Computed values

* InGaZnO4 (indium gallium zinc oxide) (space group P2/m), Mn_Ga, Ga and Zn ordered in rows, charge -1, spin 5/2, about Cs symmetry, nucleus: Ga with 5 O at 1.84 to 2.22 Å, 3.33 Å from the atom with the most spin, mean of 2 alike: r²SCAN on HSE06 geometries net spin within the atom's Voronoi cell 0.007 electrons
* o-hafnium(IV) oxide (space group Pca21), (H_i + V_Hf) complex, charge -1, C1 symmetry, local vibrational mode: the highest of 3, mainly a stretch of O-H: r2SCAN harmonic wavenumber 3510 cm⁻¹, harmonic vibrational frequency of the deuterated defect (H → D) 2555 cm⁻¹, harmonic vibrational frequency with ¹⁸O substituted for ¹⁶O at an O site 0.98 Å from the defect H atom 3499 cm⁻¹
* the aqueous cleavage of the Si-Si bond of Si(SiH3)F2-SiH3 (a cluster model of silicon) by F⁻, 2 further explicit waters, etchant at 1 mol/L, an alternative to the lowest path found, associative path: LC-ωPBE-D3(BJ)/SMD//B3LYP-D4 (remark: this method missed its lab check; rough, as a constrained structure stands in for a saddle) ΔG‡ at 25 °C (maximum rise in G from the reactants or any prior minimum) 79.0 kJ/mol
* 3C-SiC (space group F-43m), Zn on Si's site, 3C polytype, charge -1, spin 1/2, about C3v symmetry, nucleus: Zn with 4 C at 2.01 to 2.19 Å, part of the defect, 2.19 Å from the atom with the most spin: DD-PBE0 on HSE06 geometries (remark: the isotropic part lacks core polarization) isotropic part of the zinc-67 hyperfine coupling -30.8 MHz, b(⁶⁷Zn) (hyperfine convention A∥ = a + 2b) 11.3 MHz
* reaction Al(CH3)2Cl* → Al(CH3)Cl* + CH3* on Al-terminated RuAl(100) precovered with 2.5 acac per nm², 1.61 nm² cell, acac: acetylacetonate: RPBE//rev-vdW-DF2 (remark: the saddle has no imaginary mode on a rigid slab; it binds differently on the clean surface; the clean surface's cell may differ in width) transition-state energy relative to that on the clean surface, both referenced to the gas phase 1.13 eV
* bare Si(100), with buckled dimers (p(2×2)), etch step COF2(g) → COF (on 2 Si) + F (on 1 Si) (COF2 breaking its C-F bond), 1.18 nm² cell: RPBE//r²SCAN+rVV10 (remark: not checked against measurements; the path starts from an adduct; the saddle covers only a later part of the step; the saddle covers only part of the step) transition-state energy relative to the final state, E_TS − E_FS 1.98 eV
* •Si≡Si3 defect near the HfSiO4/Si(001) interface, 0.5 Å into the Si from interface 2, the lower (001) face of Si against HfSiO4, total charge -1, reaction: Si-H + H in a bond of the channel → bare Si + H2: HSE06 (remark: one path at one site in one model; the bonds that change differ from those named; this method missed its lab check) E_a (forward) 1.34 eV, back-reaction barrier, E_b,rev 1.00 eV, reaction energy (negative = exothermic) 0.34 eV
* a shorted capacitor of polar (Pca21) ZrO2 (111) between Ru(0001) electrodes, 6 cation planes thick, hcp Ru strained to fit the film, abrupt single-domain model, polarization counted from cubic fluorite, with 1/2 O removed and 1/2 N added for each outermost cation at its top interface: RPBE on r²SCAN+rVV10 geometries (remark: not checked against measurements; such voltages were far off in lab checks, mostly with the wrong sign) internal bias voltage at zero displacement field (top minus bottom electron barrier height) -0.19 V
* Au monomer on bare InAs(110): rev-vdW-DF2 (remark: the same calculation in r2SCAN+rVV10 missed its lab check on metal adatoms; the adatom is metastable, as it's lower once it enters or rearranges the surface) E_ad, free-atom reference (negative for exothermic adsorption) -2.271 eV
* amorphous Ta2O5 with a surface OH density of 4.7 nm⁻², C atom (in C7H12HfNO; bonded to 3 H and N; one of 2 alike) of the adsorbed product of the step O-Hf(C5H5)(NMe2)2* + H2O → O-Hf(C5H5)(NMe2)(OH)* + HNMe2 (earlier: HfCp(NMe2)3 binds at O-H and loses NMe2 as HNMe2), coverage 0.79 per nm²: PBEsol ΔSCF on r²SCAN+rVV10 geometries (remark: its lab check passed, but had no case like this; one small patch, and a learned potential made the glass; the surface is metastable, as it has a lower form; the product may have lower forms) BE(C 1s) relative to E_vac of the surface prior to adsorption (single-line experimental calibration) 290.16 eV
* rutile germanium(IV) oxide, Ta_Ge, net spin 0 μB at charge +1 and 1 μB at charge 0: HSE06 (remark: such energies were too low in their lab check) E_abs for electron photoemission to the conduction band from q = 0 (vertical) 0.91 eV, E_em^vert (h⁺ capture, initial q = 0) 2.86 eV
* In-Ga-Zn oxide (amorphous, 1:3:2 metal atomic ratio), O atom (bonded to 1 In, 1 Ga and 2 Zn; 2.78 Å from the defect) at interstitial H (charge -1; as H on metal; nearest metals Ga at 1.6 Å, Zn at 2.3 Å, Zn at 2.4 Å, Ga at 2.7 Å and Zn at 3.1 Å): LAK on r²SCAN geometries (remark: such values missed their lab check; a learned potential made the glass; usually not the lowest form at this charge) C_Q(¹⁷O) -1.74 MHz